{"compound": "amorphous 1:3:6 indium-gallium-zinc oxide", "system": "Ga atom (neighbours O at 1.88, 1.90 and 1.90 Å; H at 2.13 Å; nearest metal Zn at 2.72 Å; 1.7 Å from the defect) with the most spin in its sphere at an O vacancy holding one H (charge 0; as H on metal; the missing O was bonded to 1 Ga and 2 Zn; nearest metals Ga at 1.7 Å, Zn at 1.8 Å, Zn at 2.2 Å, Zn at 2.6 Å and Ga at 3.2 Å)", "method": "HSE06 on r2SCAN geometries", "remark": "a learned potential made the glass; this form is never the stable one in HSE06", "s-projected atomic spin population (PAW sphere) [electrons]": 0.122, "atomic p spin population (PAW sphere) [electrons]": 0.107, "l = 2 spin population in the atom's PAW augmentation sphere [electrons]": 0.005}
{"compound": "low-density a-InGaZnO4 model with ρ = 5.24 g·cm⁻³", "system": "Ga atom (neighbours O at 1.83, 1.83 and 1.88 Å; nearest metal Ga at 3.14 Å; 1.73 Å from the defect) with the most spin in its sphere at an O vacancy (charge +1; the missing O was bonded to 2 Ga and 2 Zn; nearest metals Ga at 1.7 Å, Zn at 2.1 Å, Zn at 2.3 Å, Ga at 2.6 Å and Zn at 3.5 Å)", "method": "LAK on r2SCAN geometries", "remark": "a learned potential made the glass; the structure isn't a minimum in HSE06; this form is never the stable one in HSE06", "s-projected atomic spin population (PAW sphere) [electrons]": 0.096, "atomic p spin population (PAW sphere) [electrons]": 0.098, "l = 2 spin population in the atom's PAW augmentation sphere [electrons]": 0.007}